Computed values

Calculations on tetragonal scandium hafnium phosphide ScHf2P2 in P4/mbm, tetragonal with DFT (r2SCAN) yield a ρλ figure of merit along the worst transport axis of 58.4 ×10⁻¹⁶ Ω m².
Calculations on tetragonal intermetallic Nb2Rh9Cu in P4/mmm, tetragonal with DFT (r2SCAN) yield a ρλ figure of merit along the worst transport axis of 13.6 ×10⁻¹⁶ Ω m².
With DFT (r2SCAN), we obtain for trigonal intermetallic Ba2Mg12Ga7 in P-3, trigonal a ρλ figure of merit along the worst transport axis of 34.4 ×10⁻¹⁶ Ω m².
Calculations on tetragonal intermetallic NbRuRhGa in I-4m2, tetragonal with DFT (r2SCAN) yield a ρλ figure of merit along the worst transport axis of 97.2 ×10⁻¹⁶ Ω m².